Computed values

Ag2GeSSe2 (Cmc21), -2.4% biaxial strain in the (001) plane
functional: HSE06
volume: 24.0 Å³/atom

monoclinic In3AlAs4 (Cm, no. 8), P1 configuration, 46% heteroatomic pairs
functional: r2SCAN
volume: 26.9 Å³/atom

rhombohedral Tl2O6BrCl (R3m, no. 160)
functional: HSE06
remark: doubtful: two programs disagree under PBEsol
lattice constant c: 17.70 Å

tetragonal ScSb2 (P4/nmm, no. 129)
functional: MACE-MPA-0 (machine-learned potential)
formation energy: -0.52 eV/atom